Relaxed structures from a DFT study of these cases:
- an N dangling bond (backed by three Ga) with added F near the interface of Al2SiO5 on GaN(0001)
- an N dangling bond (backed by three Ga) near the interface of Al2SiO5 on GaN(0001)

They can include metastable forms and reference structures, such as a clean host or a free molecule. Learned potentials proposed many of the starting structures, and made any amorphous part.

A periodic cell (Al30FGa75H3N75O76Si15, charge -1, net moment 1 μB), relaxed in HSE06:
275
Lattice="11.4785 0 0 -0.4415 11.47 0 0.5053 -0.5656 23.5528" pbc="T T T"
N 1.035 10.124 0.046
N 3.599 0.896 0.115
N 0.49 1.667 0.064
N 2.753 3.95 0.088
N 5.013 6.307 0.067
N 10.326 7.83 0.068
N 7.268 8.55 0.063
N 9.414 10.85 0.085
N 8.114 5.502 0.316
Ga 8.491 0.702 0.493
Ga 5.392 1.456 0.522
Ga 7.552 3.678 0.494
Ga 3.666 7.546 0.538
Ga 10.689 2.987 0.626
Ga 4.52 4.54 0.606
Ga 1.48 5.274 0.624
Ga 9.942 5.992 0.608
Ga 5.902 9.813 0.565
Ga 2.837 10.558 0.627
Ga 2.272 2.203 0.684
Ga 6.727 6.807 0.652
Ga 0.623 8.323 0.664
Ga 8.965 9.057 0.709
Ga -0.298 11.377 0.697
N 8.497 0.677 2.484
N 5.423 1.431 2.51
N 7.609 3.716 2.511
N 5.877 9.869 2.542
N 2.308 2.193 2.63
N 10.699 2.97 2.585
N 4.532 4.496 2.589
N 1.457 5.286 2.59
N 9.86 6.032 2.585
N 6.749 6.805 2.63
N 3.637 7.567 2.554
N 0.583 8.33 2.603
N 8.972 9.09 2.638
N 2.778 10.608 2.59
N -0.321 11.371 2.629
Ga 6.741 0.175 3.174
Ga 3.659 0.923 3.198
Ga 0.545 1.696 3.237
Ga 8.925 2.459 3.167
Ga 5.851 3.22 3.167
Ga 2.773 3.99 3.203
Ga 11.172 4.753 3.204
Ga 8.069 5.506 3.168
Ga 4.966 6.289 3.177
Ga 1.907 7.056 3.231
Ga 10.296 7.811 3.231
Ga 7.185 8.586 3.213
Ga 4.107 9.335 3.187
Ga 1.022 10.11 3.241
Ga 9.377 10.888 3.213
N 6.739 0.177 5.143
N 8.939 2.458 5.133
N 5.85 3.226 5.136
N 8.066 5.515 5.143
N 4.962 6.29 5.148
N 3.647 0.929 5.167
N 0.551 1.692 5.194
N 2.759 3.986 5.169
N 11.162 4.753 5.16
N 1.885 7.06 5.185
N 10.283 7.826 5.184
N 7.177 8.593 5.172
N 4.092 9.35 5.159
N 1.003 10.119 5.194
N 9.381 10.887 5.169
Ga 11.587 -0.091 5.823
Ga 8.499 0.686 5.79
Ga 5.409 1.451 5.778
Ga 2.324 2.206 5.806
Ga 10.701 2.973 5.78
Ga 7.614 3.732 5.763
Ga 4.527 4.508 5.77
Ga 1.447 5.269 5.79
Ga 9.832 6.03 5.766
Ga 6.728 6.795 5.761
Ga 3.659 7.566 5.796
Ga 0.571 8.338 5.822
Ga 8.942 9.098 5.794
Ga 5.849 9.864 5.794
Ga 2.772 10.617 5.818
N 8.504 0.689 7.746
N 5.393 1.461 7.732
N 10.703 2.976 7.737
N 7.61 3.732 7.723
N 4.514 4.512 7.73
N 1.444 5.277 7.742
N 9.838 6.037 7.716
N 6.715 6.8 7.723
N 3.653 7.566 7.747
N 11.573 -0.094 7.793
N 2.313 2.204 7.782
N 0.575 8.358 7.778
N 8.938 9.097 7.753
N 5.837 9.871 7.753
N 2.757 10.616 7.789
Ga 11.159 4.761 8.347
Ga 8.059 5.533 8.302
Ga 6.726 0.197 8.35
Ga 3.65 0.925 8.405
Ga 0.53 1.698 8.385
Ga 8.943 2.474 8.372
Ga 5.831 3.248 8.359
Ga 2.76 4.007 8.382
Ga 4.953 6.283 8.395
Ga 1.895 7.061 8.383
Ga 10.28 7.824 8.352
Ga 7.163 8.583 8.365
Ga 4.081 9.329 8.424
Ga 9.355 10.872 8.42
Ga 0.995 10.138 8.461
N 8.074 5.548 10.232
N 6.716 0.232 10.279
N 8.951 2.496 10.337
N 5.818 3.269 10.31
N 11.169 4.759 10.299
N 1.893 7.063 10.318
N 10.305 7.814 10.289
N 7.145 8.576 10.314
N 3.645 0.923 10.38
N 0.506 1.696 10.353
N 2.741 4.011 10.353
N 4.939 6.264 10.359
N 4.077 9.304 10.378
N 9.307 10.868 10.4
N 0.974 10.175 10.477
Ga 9.832 6.042 10.839
Ga 5.41 1.474 10.945
Ga 2.289 2.211 10.876
Ga 7.599 3.796 10.857
Ga 1.433 5.308 10.947
Ga 6.72 6.78 10.884
Ga 0.574 8.328 10.937
Ga 5.846 9.893 10.915
Ga 11.483 -0.058 11.039
Ga 8.442 0.726 10.972
Ga 10.704 3.012 10.966
Ga 4.499 4.511 11.033
Ga 8.918 9.026 10.997
Ga 3.634 7.529 11.103
Ga 2.811 10.596 11.089
H 9.068 8.697 12.486
O 5.976 10.374 12.631
O 2.224 2.107 12.738
O 7.569 3.837 12.707
O 9.791 5.68 12.685
O 6.843 6.409 12.672
O 8.335 1.1 12.847
O 5.458 1.839 12.806
O 1.174 5.466 12.842
O 0.891 8.19 12.755
O 11.065 0.386 12.892
O 11.101 3.167 12.871
O 4.151 4.167 12.905
O 3.531 7.095 12.879
O 3.259 10.429 12.859
Al 7.109 2.283 13.445
Al 0.605 1.783 13.497
Al 11.136 4.84 13.474
Al 8.197 5.444 13.495
Al 3.858 2.259 13.592
Al 2.13 6.663 13.785
Al 9.491 0.193 13.895
O 8.124 10.097 14.002
Si 6.441 10.078 14.107
Si 0.513 8.827 14.19
Al 6.353 7.04 14.277
Si 2.83 10.806 14.344
Si 4.256 4.773 14.434
O 1.295 10.218 14.424
O 10.466 8.907 14.531
O 3.455 0.898 14.607
O 8.123 7.048 14.605
O 5.926 8.642 14.6
O 5.54 5.605 14.826
O 8.762 4.495 14.861
Al 8.804 8.649 14.883
O 7.094 2.411 15.125
O 4.066 3.265 15.128
O 2.928 5.519 15.073
O 1.135 7.551 15.073
O 6.488 -0.312 15.212
O 0.761 1.685 15.165
O 11.209 5.243 15.243
O 9.69 0.75 15.481
O 3.514 10.289 15.797
Si 9.782 4.757 16.008
Al 0.099 6.759 16.448
O 8.475 9.258 16.428
Al 5.518 -0.298 16.621
Al 1.014 0.8 16.56
Si 6.655 2.446 16.626
Al 3.553 2.418 16.737
O 5.268 1.536 16.829
O 10.108 3.373 16.818
O 1.764 3.501 16.89
O 9.718 6.127 16.911
O 0.732 10.556 16.873
Al 2.765 5.048 16.95
Al 9.458 1.309 17.052
O 2.655 0.962 17.254
O 6.544 3.884 17.29
Al 2.595 10.618 17.339
O 1.482 6.207 17.415
O 11.127 8.154 17.399
O 7.76 1.648 17.603
Al 11.708 3.234 17.648
O 3.913 6.512 17.608
O 6.756 6.835 17.661
O 3.936 3.857 17.776
O 11.298 1.393 17.865
Si 8.143 9.712 17.89
Si 0.376 9.407 17.988
O 6.56 10.215 17.968
O 4.159 10.773 18.149
O 9.415 -0.286 18.206
Al 8.469 6.746 18.208
O 2.014 9.035 18.16
Si 5.352 6.829 18.426
Al 2.501 7.323 18.447
Al 5.462 4.037 18.646
O 8.499 8.437 18.823
O 11.374 4.145 19.072
O 4.823 8.205 19.123
Al 5.282 9.877 19.128
O 8.913 5.345 19.235
O 11.249 10.202 19.215
Al 10.753 0.163 19.294
Al 7.565 1.938 19.496
O 9.219 2.621 19.454
O 5.477 5.592 19.489
O 5.991 2.7 19.65
Si 9.863 4.154 19.668
O 2.139 6.966 20.045
O 7.745 0.43 20.418
O 10.734 0.974 20.895
O 5.508 10.121 20.889
O 1.705 -0.381 21.312
O 1.561 2.58 21.32
O 7.614 2.659 21.339
O 10.264 3.835 21.269
O 2.399 4.711 21.336
O 9.479 7.29 21.295
O 6.251 7.618 21.342
O 3.025 9.185 21.332
O 8.109 9.691 21.414
O 4.54 1.851 21.527
Al 9.394 2.216 21.486
O 5.034 4.159 21.522
O 0.412 6.021 21.509
Si 2.44 6.335 21.5
O 0.342 8.606 21.457
Si 6.934 10.757 21.493
Si 5.937 2.764 21.557
Al 0.601 4.189 21.614
F 7.36 5.439 21.642
Al 5.666 5.867 21.567
O 4.053 6.749 21.558
Al 4.65 8.496 21.594
Al 0.892 1.044 21.746
Al 3.342 3.222 21.749
Al 7.927 7.967 21.704
Si 1.579 9.611 21.82
Si 10.95 7.297 21.862
H 4.106 0.445 22.646
H 9.902 10.199 22.621
N 7.222 -0.383 23.27
N 9.457 1.907 23.388
N 2.351 6.514 23.407
N 6.271 2.664 23.451
N 11.742 4.15 23.539
N 4.662 8.771 23.525

A periodic cell (Al30FGa75H3N75O76Si15, charge -2), relaxed in HSE06:
275
Lattice="11.4785 0 0 -0.4415 11.47 0 0.5053 -0.5656 23.5528" pbc="T T T"
N 11.238 4.719 0.001
N 3.604 0.9 0.126
N 0.493 1.667 0.076
N 2.759 3.954 0.098
N 5.027 6.31 0.06
N 10.327 7.832 0.077
N 7.267 8.551 0.067
N 1.035 10.125 0.056
N 9.412 10.851 0.094
N 8.121 5.504 0.396
Ga 8.491 0.713 0.495
Ga 5.403 1.469 0.524
Ga 7.579 3.752 0.507
Ga 3.677 7.539 0.547
Ga 10.688 2.995 0.639
Ga 4.533 4.547 0.609
Ga 1.477 5.277 0.636
Ga 9.879 5.972 0.613
Ga 6.782 6.76 0.636
Ga 5.907 9.806 0.57
Ga 2.837 10.562 0.637
Ga 2.276 2.207 0.691
Ga 0.617 8.316 0.673
Ga 8.964 9.05 0.715
Ga -0.301 11.377 0.705
N 8.502 0.668 2.49
N 5.42 1.426 2.515
N 5.878 9.874 2.549
N 2.312 2.192 2.639
N 10.704 2.969 2.601
N 7.601 3.666 2.554
N 4.539 4.495 2.597
N 1.47 5.283 2.603
N 9.91 6.046 2.625
N 3.637 7.566 2.563
N 0.591 8.336 2.614
N 8.976 9.087 2.647
N 2.78 10.608 2.601
N -0.318 11.371 2.639
N 6.728 6.827 2.651
Ga 8.08 5.501 3.03
Ga 6.744 0.177 3.174
Ga 3.664 0.923 3.2
Ga 0.547 1.697 3.241
Ga 8.926 2.45 3.179
Ga 5.856 3.213 3.179
Ga 2.783 3.991 3.205
Ga 11.181 4.757 3.216
Ga 4.974 6.292 3.181
Ga 1.909 7.056 3.234
Ga 10.305 7.809 3.242
Ga 7.184 8.583 3.215
Ga 4.112 9.334 3.187
Ga 1.025 10.111 3.246
Ga 9.377 10.883 3.215
N 6.741 0.177 5.15
N 8.07 5.514 5.109
N 3.65 0.927 5.175
N 0.557 1.688 5.204
N 8.948 2.451 5.151
N 5.846 3.222 5.154
N 2.763 3.984 5.178
N 11.171 4.746 5.179
N 4.959 6.287 5.16
N 1.888 7.06 5.194
N 10.289 7.833 5.202
N 7.181 8.599 5.183
N 4.095 9.35 5.165
N 1.007 10.119 5.203
N 9.385 10.886 5.177
Ga 7.621 3.744 5.738
Ga 9.823 6.025 5.742
Ga 6.742 6.785 5.733
Ga 11.589 -0.093 5.824
Ga 8.502 0.684 5.794
Ga 5.412 1.45 5.782
Ga 2.328 2.204 5.806
Ga 10.706 2.97 5.784
Ga 4.53 4.507 5.773
Ga 1.451 5.268 5.793
Ga 3.663 7.565 5.797
Ga 0.573 8.337 5.826
Ga 8.944 9.098 5.796
Ga 5.852 9.863 5.794
Ga 2.775 10.616 5.818
N 5.395 1.458 7.74
N 10.708 2.973 7.745
N 7.613 3.732 7.718
N 4.515 4.511 7.737
N 9.84 6.036 7.71
N 6.718 6.799 7.716
N 11.575 -0.096 7.8
N 8.506 0.686 7.753
N 2.316 2.202 7.789
N 1.448 5.277 7.75
N 3.655 7.566 7.752
N 0.579 8.358 7.787
N 8.94 9.098 7.76
N 5.838 9.871 7.758
N 2.759 10.616 7.795
Ga 11.16 4.762 8.338
Ga 8.061 5.532 8.289
Ga 10.281 7.82 8.345
Ga 6.728 0.195 8.351
Ga 3.653 0.924 8.407
Ga 0.533 1.696 8.386
Ga 8.943 2.476 8.364
Ga 5.837 3.248 8.352
Ga 2.763 4.005 8.382
Ga 4.959 6.283 8.387
Ga 1.899 7.061 8.383
Ga 7.164 8.578 8.358
Ga 4.083 9.329 8.424
Ga 9.357 10.87 8.422
Ga 0.998 10.137 8.462
N 8.074 5.548 10.227
N 6.718 0.231 10.281
N 8.953 2.496 10.335
N 5.82 3.268 10.308
N 11.171 4.758 10.297
N 1.895 7.063 10.32
N 10.307 7.813 10.288
N 7.145 8.575 10.312
N 3.646 0.921 10.386
N 0.508 1.694 10.357
N 2.743 4.009 10.356
N 4.94 6.264 10.357
N 4.078 9.303 10.381
N 9.309 10.867 10.406
N 0.976 10.174 10.483
Ga 7.601 3.796 10.85
Ga 9.833 6.041 10.831
Ga 5.412 1.474 10.942
Ga 2.291 2.21 10.877
Ga 1.434 5.306 10.942
Ga 6.721 6.779 10.877
Ga 0.575 8.326 10.935
Ga 5.848 9.892 10.913
Ga 11.484 -0.06 11.04
Ga 8.443 0.726 10.969
Ga 10.705 3.011 10.96
Ga 4.502 4.509 11.027
Ga 8.918 9.022 10.995
Ga 3.636 7.528 11.102
Ga 2.813 10.595 11.094
H 9.065 8.684 12.483
O 5.97 10.377 12.629
O 2.224 2.108 12.74
O 7.568 3.838 12.701
O 9.791 5.678 12.68
O 6.84 6.409 12.667
O 8.334 1.105 12.845
O 5.458 1.839 12.805
O 1.173 5.466 12.838
O 0.89 8.189 12.756
O 11.064 0.386 12.893
O 11.101 3.165 12.869
O 4.152 4.167 12.901
O 3.529 7.097 12.88
O 3.263 10.43 12.866
Al 7.108 2.287 13.443
Al 0.604 1.781 13.496
Al 11.136 4.839 13.468
Al 8.195 5.447 13.486
Al 3.859 2.256 13.592
Al 2.126 6.663 13.783
Al 9.487 0.197 13.894
O 8.121 10.101 13.989
Si 6.438 10.082 14.105
Si 0.513 8.828 14.19
Al 6.353 7.042 14.273
Si 4.254 4.773 14.43
O 1.301 10.214 14.425
Si 2.836 10.804 14.352
O 10.465 8.916 14.525
O 3.452 0.899 14.61
O 8.124 7.055 14.596
O 5.925 8.644 14.594
O 5.536 5.609 14.821
O 8.747 4.503 14.858
Al 8.802 8.656 14.874
O 7.086 2.414 15.122
O 4.069 3.264 15.124
O 2.924 5.515 15.063
O 1.128 7.547 15.072
O 6.484 -0.313 15.212
O 0.755 1.675 15.163
O 11.204 5.239 15.234
O 9.679 0.754 15.48
O 3.518 10.286 15.803
Si 9.775 4.758 15.999
O 8.464 9.277 16.411
Al 0.091 6.758 16.453
Al 5.549 -0.31 16.65
Al 1.011 0.797 16.563
Si 6.649 2.447 16.625
Al 3.556 2.413 16.733
O 5.267 1.53 16.828
O 10.1 3.365 16.793
O 1.76 3.5 16.867
Al 2.76 5.046 16.947
O 9.717 6.132 16.899
O 0.733 10.555 16.87
Al 9.453 1.325 17.05
O 2.65 0.963 17.254
O 6.526 3.887 17.279
Al 2.598 10.621 17.342
O 1.478 6.208 17.41
O 11.122 8.159 17.397
O 7.755 1.651 17.596
Al 11.703 3.232 17.624
O 3.905 6.511 17.575
O 6.755 6.828 17.645
O 3.925 3.85 17.773
O 11.293 1.394 17.857
Si 8.131 9.724 17.876
O 6.537 10.222 17.941
Si 0.373 9.41 17.99
O 9.405 -0.281 18.201
Al 8.462 6.747 18.207
O 2.011 9.037 18.161
O 4.153 10.78 18.163
Si 5.343 6.824 18.4
Al 2.508 7.325 18.444
Al 5.453 4.034 18.648
O 8.482 8.445 18.801
O 11.368 4.158 19.029
O 4.814 8.207 19.079
Al 5.275 9.876 19.137
O 8.923 5.347 19.215
O 11.24 10.211 19.209
Al 10.737 0.169 19.301
O 9.218 2.625 19.435
Al 7.564 1.937 19.509
O 5.441 5.596 19.464
O 5.994 2.706 19.646
Si 9.87 4.153 19.652
O 2.141 6.958 20.036
O 7.703 0.397 20.376
O 10.726 0.981 20.899
O 5.491 10.11 20.895
O 10.29 3.835 21.245
O 1.692 -0.382 21.318
O 1.564 2.578 21.33
O 7.62 2.625 21.331
O 2.398 4.71 21.344
O 9.482 7.303 21.288
O 6.236 7.632 21.349
O 3.019 9.187 21.338
O 8.099 9.683 21.404
O 4.548 1.85 21.534
Al 9.405 2.244 21.52
O 5.026 4.157 21.516
F 7.323 5.439 21.5
O 0.425 6.029 21.518
Si 2.427 6.337 21.505
O 0.342 8.605 21.461
Si 6.925 10.75 21.49
Si 5.943 2.768 21.577
Al 0.606 4.193 21.648
Al 5.654 5.872 21.571
O 4.041 6.755 21.558
Al 4.641 8.5 21.623
Al 7.921 7.956 21.716
Al 0.887 1.047 21.759
Al 3.348 3.224 21.759
Si 1.573 9.611 21.831
Si 10.945 7.297 21.879
H 9.903 10.197 22.63
H 4.111 0.448 22.657
N 7.222 -0.38 23.266
N 9.464 1.913 23.401
N 2.355 6.515 23.418
N 6.284 2.674 23.451
N 4.658 8.773 23.541

A periodic cell (Al30FGa75H3N75O76Si15, charge +2), relaxed in HSE06:
275
Lattice="11.4785 0 0 -0.4415 11.47 0 0.5053 -0.5656 23.5528" pbc="T T T"
N 10.354 7.837 0.046
N 1.066 10.143 0.033
N 3.615 0.912 0.054
N 0.484 1.662 0.074
N 2.709 3.935 0.134
N 8.124 5.559 0.123
N 9.426 10.845 0.064
Ga 3.656 7.535 0.427
Ga 8.516 0.705 0.507
Ga 5.413 1.423 0.539
Ga 7.602 3.675 0.49
Ga 9.967 6.014 0.641
Ga 5.941 9.832 0.561
Ga 2.861 10.561 0.635
Ga 2.246 2.155 0.722
Ga 10.694 2.99 0.651
Ga 1.455 5.283 0.678
Ga 6.787 6.851 0.671
Ga 0.643 8.345 0.667
Ga 8.98 9.06 0.694
Ga -0.296 11.368 0.713
Ga 4.455 4.353 0.78
N 3.681 7.513 2.437
N 8.505 0.67 2.479
N 5.428 1.416 2.501
N 7.625 3.729 2.483
N 5.896 9.852 2.514
N 2.316 2.163 2.637
N 10.711 2.966 2.591
N 1.456 5.271 2.607
N 9.852 6.025 2.574
N 6.735 6.792 2.583
N 0.604 8.316 2.587
N 8.976 9.072 2.61
N 2.799 10.587 2.571
N -0.314 11.353 2.626
N 4.522 4.463 2.659
Ga 6.753 0.159 3.18
Ga 3.674 0.899 3.226
Ga 8.934 2.453 3.177
Ga 5.886 3.19 3.2
Ga 11.163 4.745 3.235
Ga 8.073 5.497 3.192
Ga 4.971 6.269 3.214
Ga 1.931 7.043 3.22
Ga 10.307 7.805 3.237
Ga 7.196 8.579 3.222
Ga 4.129 9.303 3.161
Ga 1.034 10.098 3.249
Ga 9.38 10.873 3.222
Ga 0.542 1.675 3.259
Ga 2.744 3.958 3.264
N 6.741 0.153 5.13
N 8.94 2.444 5.127
N 5.86 3.203 5.14
N 8.062 5.504 5.136
N 4.966 6.269 5.145
N 4.098 9.316 5.12
N 3.652 0.906 5.169
N 0.551 1.673 5.195
N 2.754 3.961 5.192
N 11.159 4.739 5.168
N 1.899 7.042 5.16
N 10.287 7.808 5.172
N 7.181 8.567 5.156
N 1.009 10.099 5.183
N 9.382 10.865 5.161
Ga 11.588 -0.112 5.828
Ga 8.501 0.668 5.794
Ga 5.416 1.424 5.792
Ga 2.321 2.175 5.83
Ga 10.702 2.954 5.797
Ga 7.621 3.715 5.782
Ga 4.529 4.482 5.788
Ga 1.446 5.257 5.809
Ga 9.832 6.018 5.782
Ga 6.729 6.78 5.785
Ga 3.661 7.546 5.808
Ga 0.576 8.316 5.821
Ga 8.945 9.078 5.803
Ga 5.851 9.84 5.791
Ga 2.779 10.587 5.817
N 8.5 0.669 7.738
N 5.396 1.434 7.732
N 10.704 2.953 7.742
N 7.611 3.713 7.725
N 4.509 4.486 7.733
N 1.44 5.256 7.748
N 9.832 6.017 7.719
N 6.71 6.779 7.727
N 3.649 7.538 7.742
N 8.934 9.072 7.749
N 5.838 9.844 7.738
N 11.572 -0.115 7.783
N 2.311 2.176 7.786
N 0.568 8.327 7.767
N 2.757 10.586 7.777
Ga 8.055 5.513 8.317
Ga 6.727 0.166 8.356
Ga 3.651 0.897 8.399
Ga 0.53 1.671 8.398
Ga 8.941 2.45 8.378
Ga 5.832 3.223 8.362
Ga 2.753 3.977 8.393
Ga 11.153 4.74 8.357
Ga 4.948 6.258 8.404
Ga 1.891 7.04 8.392
Ga 10.273 7.801 8.364
Ga 7.161 8.561 8.378
Ga 4.085 9.301 8.418
Ga 0.986 10.108 8.447
Ga 9.353 10.851 8.413
N 8.063 5.526 10.24
N 6.716 0.194 10.285
N 8.947 2.471 10.338
N 5.814 3.24 10.305
N 11.158 4.736 10.305
N 1.882 7.04 10.324
N 10.287 7.789 10.302
N 7.139 8.551 10.324
N 3.645 0.89 10.365
N 0.509 1.667 10.366
N 2.727 3.97 10.363
N 4.928 6.237 10.36
N 4.076 9.273 10.361
N 9.303 10.85 10.377
N 0.952 10.138 10.451
Ga 5.409 1.443 10.927
Ga 2.295 2.165 10.894
Ga 7.594 3.772 10.854
Ga 1.424 5.28 10.945
Ga 9.82 6.016 10.853
Ga 6.708 6.755 10.892
Ga 0.559 8.3 10.939
Ga 5.836 9.862 10.931
Ga 11.471 -0.091 11.03
Ga 8.445 0.697 10.962
Ga 10.701 2.984 10.962
Ga 4.491 4.478 11.021
Ga 8.911 9.017 11.001
Ga 2.787 10.559 11.019
Ga 3.628 7.506 11.101
H 9.077 8.811 12.51
O 7.567 3.807 12.703
O 9.771 5.65 12.702
O 6.81 6.374 12.681
O 5.901 10.297 12.664
O 8.329 1.043 12.845
O 5.466 1.806 12.791
O 2.262 1.939 12.772
O 1.154 5.456 12.836
O 0.834 8.156 12.779
O 3.117 10.335 12.801
O 11.034 0.345 12.888
O 11.124 3.134 12.868
O 4.119 4.114 12.879
O 3.507 7.083 12.881
Al 7.118 2.246 13.41
Al 0.589 1.727 13.482
Al 11.129 4.811 13.465
Al 8.171 5.422 13.504
Al 3.881 2.18 13.594
Al 2.065 6.707 13.75
Al 9.467 0.127 13.899
O 8.042 10.071 14.109
Si 0.402 8.815 14.193
Si 6.356 10.033 14.151
Al 6.289 6.992 14.278
Si 2.687 10.698 14.266
Si 4.174 4.746 14.389
O 1.105 10.277 14.355
O 3.735 0.716 14.645
O 8.058 7.004 14.64
O 10.367 8.834 14.583
O 5.881 8.589 14.664
O 5.461 5.555 14.828
O 8.704 4.46 14.878
O 2.86 5.513 15.041
Al 8.702 8.609 14.972
O 0.852 1.671 15.143
O 7.096 2.319 15.099
O 3.939 3.232 15.097
O 1.085 7.576 15.092
O 6.358 -0.344 15.229
O 11.178 5.211 15.244
O 9.767 0.686 15.485
O 3.269 10.099 15.708
Si 9.749 4.712 15.997
Al 4.973 -0.001 16.141
Al 11.525 6.746 16.435
Al 0.964 0.739 16.524
Si 6.637 2.439 16.578
O 8.462 9.158 16.564
O 5.173 1.686 16.814
Al 3.421 2.504 16.754
O 10.077 3.315 16.795
O 1.769 3.493 16.908
Al 2.728 5.087 16.867
O 9.702 6.071 16.931
O 0.659 10.505 16.895
Al 9.434 1.24 17.038
O 2.651 0.91 17.156
O 6.594 3.889 17.235
Al 2.52 10.518 17.313
O 1.447 6.193 17.398
O 3.884 6.62 17.493
O 11.098 8.095 17.477
O 7.721 1.636 17.595
Al 11.681 3.217 17.61
O 6.769 6.85 17.637
O 3.93 3.951 17.743
O 11.333 1.392 17.872
O 4.173 10.784 17.901
Si 0.319 9.375 18.036
Si 8.214 9.661 18.035
O 9.482 -0.281 18.224
Al 8.504 6.743 18.197
Si 5.313 6.959 18.25
O 1.969 9.023 18.209
O 6.761 10.217 18.347
Al 2.44 7.315 18.395
Al 5.485 4.088 18.529
O 8.592 8.358 18.944
O 11.329 4.191 18.989
Al 5.246 9.967 19.008
O 4.833 8.259 19.098
Al 10.809 0.186 19.285
O 8.848 5.357 19.312
O 11.249 10.187 19.278
Al 7.552 2.015 19.39
O 5.375 5.666 19.367
O 9.19 2.642 19.486
Si 9.856 4.171 19.654
O 6.212 3.095 19.789
O 2.22 6.952 20.016
O 7.665 0.739 20.621
O 10.722 0.979 20.891
O 5.487 10.225 20.856
Al 5.53 6.201 21.009
O 10.336 3.824 21.226
O 9.566 7.423 21.241
O 6.384 7.663 21.223
O 1.731 -0.316 21.315
O 1.491 2.597 21.348
O 2.478 4.736 21.333
O 3.054 9.294 21.29
O 8.12 9.875 21.329
O 0.438 8.613 21.439
Al 9.392 2.226 21.474
O 4.645 2.525 21.477
O 0.486 6.056 21.494
Si 2.393 6.363 21.496
Si 6.9 10.882 21.488
O 7.778 3.02 21.598
Al 0.569 4.222 21.637
O 4.052 6.873 21.59
Al 8.044 8.158 21.582
Al 4.663 8.671 21.574
Al 0.825 1.043 21.773
Si 6.165 3.087 21.756
Al 3.111 3.193 21.844
Si 1.61 9.673 21.813
Si 11.007 7.344 21.853
O 5.824 4.88 22.128
F 8.529 5.334 22.286
H 4.074 0.355 22.588
H 9.92 10.227 22.598
N 7.226 -0.376 23.277
N 9.49 1.898 23.393
N 2.359 6.508 23.384
N 6.278 2.658 23.525
N 11.741 4.167 23.541
N 5.607 5.464 23.527
N 7.789 8.001 23.52
N 4.707 8.765 23.487
